r2SCAN+D3(BJ)-ATM gives rhombohedral Zn2KBS3Cl2 in R32, no. 155 an average volume per atom of 23.0 Å³ per atom. r2SCAN gives rhombohedral Ge3Si11 in R3m, no. 160 (+1.6% uniaxial strain along [1-100]) an average volume per atom of 20.8 Å³ per atom.